First-principles data

At the DFT (LDA) level, Li<sub>3</sub>As in #194 (on the lattice of Li3Sb) shows a Hill shear modulus of 16.66 GPa, a VRH Young's modulus of 37.63 GPa, an elastic modulus C<sub>11</sub> of 41.30 GPa, an elastic modulus C<sub>12</sub> of 11.87 GPa and an elastic modulus C<sub>13</sub> of -2.25 GPa.
According to DFT-r2SCAN, ScAg in #129 has a calculated electronic band gap of 0.00 eV.